Simulation summary

compound, space group, case, method, remark, result
Mg3CdO4, P3m1, -, r2SCAN+D3(BJ), -, computed minimum direct band gap 1.621 eV
LaCoPoO6, P312, -, DFT-HSE06, -, volume 13 Å³/atom
TiW6, R-3m, -, EAM (force field), -, incompressibility 261 GPa
NiCo2Al3, P4/mmm, -, MS-B86bl, -, E_f -0.6 eV per atom
Sr2CuInO3S, P4/nmm, "(001) in-plane biaxial strain of +1.6%, no out-of-plane cell relaxation", DFT-r2SCAN, without LO-TO splitting, ω_max(Γ) 605 cm⁻¹
VMoF6, R-3, under uniaxial strain of +0.75% in the [11-20] direction, DFT-r2SCAN, -, volume 13 Å³/atom
CaCd2ZnSe4, R3m, at p = 2 GPa, GW (G0W0 from r2SCAN), -, computed minimum direct band gap 2.010 eV
Ba2ZnPb, Fm-3m, -, DFT-HSE06, -, computed band-gap energy 0.0 eV
LaNaOTe, P4/nmm, -, DFT-r2SCAN, -, density ρ 5.283 g cm⁻³; mean nearest-neighbor separation 2.728 Å; unit cell dimension a 4.320 Å; lattice constant c 10.29 Å; average nearest-neighbor distance at the 4-coordinate Te site 3.028 Å
LiBaP, P4/nmm, -, SevenNet-l3i5 (machine-learned potential), -, volume 25 Å³/atom
BaVN3, Cmcm, at p = 16 GPa, DFT-HSE06, -, lowest zone-centre optic mode frequency (negative when imaginary) -430.4 cm⁻¹
Sn3Si4C3, R3m, -, DFT-PBEsol, -, average DOS within approximately ±0.2 eV of the Fermi level 0.207 states/eV per atom; isotropic shear modulus μ (Hill approximation) 22.07 GPa; E_Hill 61.21 GPa; C11 131.1 GPa; C12 44.00 GPa; C13 72.18 GPa